First-principles data

compound  space group  case  functional  work function φ [eV]
DyFe4Al8  I4/mmm  (101) surface, ending in Al over Al and Fe2Al2  r²SCAN  4.23
cubic Laves phase Mg2Gd  -  (111) face, 3 Mg termination above Gd  r²SCAN  3.73
NiHfGe  Pnma  (100) face, Hf termination above Ni  r²SCAN  2.97
Ga2ZnIrSc4  R-3m  (0001) face, Zn termination above Sc  r²SCAN  4.16
Nb4MnS8  P63/mmc  (0001) face, half a plane of Mn termination above 4 S  r²SCAN  4.46
Cu2ZnSnTeSe3  Cm  (20-1) surface, ending in ZnSe2 over Sn  r2SCAN+rVV10  5.34
PdZrSi  Pnma  (210) face, Si termination above Zr  r²SCAN  4.27
Au4CeSi2  Cmmm  (110) face, Au termination above Si  r²SCAN  4.86